Computed values

PET-MAD-S 1.6 (machine-learned potential) gives Al8Sn (space group I4/mmm) (remark: without LO-TO splitting) a highest optical phonon frequency at Γ of 294 cm-1.

SevenNet-l3i5 (machine-learned potential) predicts that TaZnAl2 (space group I4/mmm) (remark: without LO-TO splitting) has a highest optical phonon frequency at Γ of 337 cm-1.

PBEsol gives La2CdZnAs2O2 (space group P-4m2) (remark: without LO-TO splitting) a highest optical phonon frequency at Γ of 404 cm-1.

SevenNet-0 (machine-learned potential) gives BaIrGa2 (space group Cmcm) (remark: doubtful: it relaxed to a cell whose proportions differ from the given one's by over 8%; without LO-TO splitting) a highest optical phonon frequency at Γ of 183 cm-1.

WC predicts that Li6AsBi (space group P-6m2) (remark: without LO-TO splitting) has a highest optical phonon frequency at Γ of 462 cm-1.

rigid-ion Morse (force field) predicts that Mg6SnO8 (space group Fm-3m) (remark: without LO-TO splitting) has a highest optical phonon frequency at Γ of 804 cm-1.

PET-OMAD-S (machine-learned potential) gives In6AlAs5Sb2 (space group R3m) (remark: without LO-TO splitting) a highest optical phonon frequency at Γ of 314 cm-1.

PET-OMat-S (machine-learned potential) gives Y2Cr2B3 (space group C2/m) (remark: without LO-TO splitting) a highest optical phonon frequency at Γ of 741 cm-1.

LDA predicts that a two-dimensional structure of CdSnSeTe (isotropic in-plane strain of +2%) (remark: doubtful: the smearing may have much effect on the result; without LO-TO splitting) has a highest optical phonon frequency at Γ of 184 cm-1.

MACE-MPA-0 (machine-learned potential) predicts that IrCo2PtAl4 (space group R-3m) (remark: without LO-TO splitting) has a highest optical phonon frequency at Γ of 318 cm-1.

MACE-MPA-0 (machine-learned potential) gives NaCuIn2Se4 (space group I-42m) (remark: without LO-TO splitting) a highest optical phonon frequency at Γ of 205 cm-1.

PET-OMAD-S (machine-learned potential) predicts that SrAuAl2Ge (space group I4mm) (remark: without LO-TO splitting) has a highest optical phonon frequency at Γ of 286 cm-1.